Compound  Space group  Theory  Remark  Calculated energy band gap [eV]
PbLa2Te4  I-42d  G0W0 with spin-orbit coupling  -  1.41
Ga2Mn4Ru3  P-1  DFT-r2SCAN  -  0.00
CN2Rb2  C2/m  DFT-HSE06  -  4.30
Mg8Hg16Cd7GeS32  I-42m  HSEsol  -  0.96
As2Sc5Te  Pnma  r2SCAN+rVV10  -  0.00
Au3Bi4Dy3  I-43d  DFT-HSE06  4f levels left out  0.70
Nb2O6Sc  P21/c  DFT-HSE06  -  1.57
Bi2La2O12Ti3  Pc  DFT-r2SCAN  -  2.79